Computed values

a single Cr adatom on Au(111) by r²SCAN+rVV10 -> d_TS(ad–Au), shortest, lowest-barrier hop 2.59 Å, Δz from the clean surface's topmost atom, at the saddle point of the hop with the lowest activation energy 1.95 Å, Bader charge at the transition state of the lowest-barrier hop 0.76 e, abs(m_s) of the adatom from Hirshfeld partitioning, saddle point of the lowest-barrier hop 4.53 Bohr magnetons